DFT results

TASK run on C14H18Ag2Cl4N2 (C2/m), +3% biaxial strain in the (001) plane finished: me* = 1.62 mₑ
DFT (r2SCAN) run on Ba3SrO4 (Amm2) finished: me* = 0.46 mₑ
rev-vdW-DF2 run on PdS6Br2 (P-1), +0.5% uniaxial strain along [001] finished: me* = 1.08 mₑ
DFT (r2SCAN) run on θ-Al2O3 (C2/m), +3.6% uniaxial strain along [100], other dimensions held finished: me* = 0.38 mₑ
DFT (r2SCAN) run on brookite (TiO2), +5.4% shear strain between [001] and [100] finished: me* = 1.38 mₑ; vs experimental value: unstrained TiO2 (anatase, I41/amd): electron mass = 1 m_e (single crystal)
rMS-RPBEl run on bcc Ar (Im-3m) finished: me* = 0.63 mₑ; vs experimental value: Ar (solid, Fm-3m): electron mass = 0.5 m_e (from Wannier series of Xe impurity, impurity exciton spectra)
DFT (r2SCAN) run on InGaAl2P4 (R3m) finished: me* = 0.36 mₑ
HSEsol run on BiTaO4 (P2/c), on the lattice of InTaO4 finished: me* = 0.84 mₑ
DFT (r2SCAN) run on Cu4Zn2SiGeS8 (C2), +3% uniaxial strain along [010], other dimensions held finished: me* = 0.24 mₑ
DFT (PBEsol) run on FrRb2NbTe4 (I-42m) finished: me* = 0.76 mₑ
rVV10 run on CTe2 (P4_2/mnm) finished: me* = 0.57 mₑ
MN15-L run on Mo2Se3Te (R3m) finished: me* = 0.74 mₑ
DFT (r2SCAN) run on AgZnCdTlS4 (Ama2) finished: me* = 0.11 mₑ
DFT-LDA run on CS2 (Pnma) (remark: doubtful) finished: me* = 1.76 mₑ
r2SCAN+rVV10 run on ScBN2 (Pmma) finished: me* = 0.33 mₑ
hybrid DFT (HSE06) run on CsRb2Ag3As2 (R-3m), -1.5% biaxial strain in the (0001) plane finished: me* = 0.33 mₑ
r2SCAN+rVV10 run on C34H20F4O2 (P-1), at 3 GPa (remark: doubtful) finished: me* = 1.90 mₑ
DFT (PBEsol) run on C16H4F6P2Se2 (P-1) finished: me* = 3.81 mₑ
AM05 run on TiSiO4 (I-4m2) (remark: doubtful) finished: me* = 1.07 mₑ
DFT-LDA run on GaAlSe2 (P-6m2) finished: me* = 0.56 mₑ
DFT (PBEsol) run on Mg2PbH6 (P-31m) finished: me* = 0.29 mₑ
GLLB-SC run on Pb2AlNbO6 (Fm-3m), -1.2% uniaxial strain along [110] finished: me* = 0.72 mₑ
DFT (r2SCAN) run on NaSc2SbO6 (R3), on the lattice of NaSc2BiO6 finished: me* = 0.66 mₑ
rVV10 run on C2N2O6S2 (C2/c), at 6 GPa finished: me* = 2.37 mₑ